DFT results

formula	symmetry	system	method	remark	result
Cu	Fm-3m, No. 225	[110] axis strained uniaxially by +0.8%	GFN1-xTB (tight binding)	-	total energy per atom referenced to zero strain 0.096 meV per atom; uniaxial stress (+ tensile, − compressive) 0.282 GPa
LaBiAl2O6	P4/nbm, No. 125	-	PBEsol+D3	doubtful: it includes the strain energy of another functional's geometry	energy relative to the I-42m ordering 3.462 meV per atom
ordered In0.5Ga0.5AlO3	R3, No. 146	-	SevenNet-l3i5+D3(BJ) (machine-learned potential)	without LO-TO splitting	ω_max(Γ) 690 cm^-1
K3TaBi2O9	P4/mmm, No. 123	in the K3TaNb2O9 lattice	DFT-PBEsol	doubtful	electronic DOS in a window of about ±0.4 eV centered on the Fermi energy 0.095 states/eV per atom
TiGeC2	P63mc, No. 186	(0001)-plane biaxial strain: -0.8%	PBE0	-	calculated min. direct gap 2.905 eV
GeSi4C5	R3m	-	DFT-PBE	-	average volume per atom 10.8 A^3/atom
BiI3	P-3, No. 147	+3.6% biaxial strain in (0001), no Poisson relaxation	PBE+D3(BJ)	-	conduction-band effective mass 0.68 m₀
AuAg2Sb	P3m1, No. 156	-	DFT-PBE	-	mass density 10.90 g cm⁻³; average nearest-neighbor distance 2.935 Å; cell length a 3.134 Å; cell parameter along the c axis 9.575 Å; ⟨d_NN⟩ (Sb site, 12-fold coordination) 3.127 Å
ZrSi2CGe2	P3m1, No. 156	-	PET-OMat-S (machine-learned potential)	-	E_f 0.15 eV/atom
Ni2MnHg	Fm-3m, No. 225	in the Ni2MnIn lattice	DFT-PBEsol	without LO-TO splitting	ω_max(Γ) 230 cm^-1
LiMnAs	P4/nmm, No. 129	-	DFT-PBEsol	-	average volume per atom 15.5 A^3/atom
ordered Zr0.5Ti0.5Sn	Pmn21, No. 31	(010)-plane biaxial strain: -1.5%	DFT-r2SCAN	-	maximum first-shell bond length around zirconium 3.260 Å; strain along the (010) plane normal 2.045 %